First-principles data

crystal & symmetry & case & method & remark & result \\
\hline
TiSi2 & Fddd & Zr on Ti's site, with a the shortest axis and c the longest & r2SCAN + defect scattering theory & not checked against measurements & Tr(Δρ0)/(3c) (c → 0) 0.507 μΩ cm per at.%; residual resistivity increase per at.% of defects along [100], dilute limit 0.487 μΩ cm per at.%; Δρ0,b/c in the dilute limit 0.418 μΩ cm per at.%; c-axis residual resistivity per atomic percent in the dilute limit 0.616 μΩ cm per at.% \\
Ti-substituted ZnO (P63mc, Zn-site dopant fraction 6.25%, dopant concentration 2.6×10²¹ cm⁻³) & - & periodically doped with neutral impurities, r2SCAN cell parameters from before doping, excluding SOC & HSE06 on r2SCAN geometries & not checked against measurements & percentage contribution of titanium to the conduction band minimum (CBM) 1.7 %; CB edge exchange splitting (minority spin minus majority spin) 0.105 eV \\